rock-salt magnesium oxide, Os_Mg, charge +2, spin 1, about D4h symmetry, nucleus: Os with 6 O at 1.98 to 2.05 Å, part of the defect and with the most spin by PBEsol on HSE06 geometries (remark: transition-metal guests' couplings missed their lab check; much of the isotropic part may be the PAW potential's error; the PAW potential made test molecules' isotropic parts too large; the orbital term is left out, and may be large; the isotropic part lacks core polarization) → A_iso(¹⁸⁹Os) -214 MHz